Computed values

Calculations on the dissociation of SnH2I into SnH2 and I in the gas phase with ωB97M-V//ωB97X-D3(BJ) (remark: not checked against measurements) yield a 0 K bond dissociation energy of 1.64 eV.

Calculations on one impact of a neutral 25 eV Ar atom on Si(100)-(2×1), with one Cl on each dimer atom (incident along the normal, aimed at a point 0.1 Å from the highest Si atom, on a line that passes 0.75 Å from Cl 1.9 Å above the top and 0.10 Å from Si at the top, slab at 0 K, depths below the host's highest atom, negative above it) with r²SCAN molecular dynamics (remark: one trajectory, not a mean) yield a ΔPE at 41.7 fs of 2.87 eV, a ΔPE at 59.5 fs of 6.86 eV, a ΔPE at 137.3 fs of 18.60 eV, a ΔPE at 179.3 fs of 15.48 eV, a ΔPE at 221.3 fs of 12.33 eV and a ΔPE at 305.3 fs of 12.67 eV.